| formula | symmetry | method | average distance d_avg from S to the 4 nearest atoms [Å] | average distance d_avg from Te to the 4 nearest atoms [Å] |
|---|---|---|---|---|
| Hg6Mg4Te3S5Se2 | C2 | DFT-HSE06 | 2.567 | 2.784 |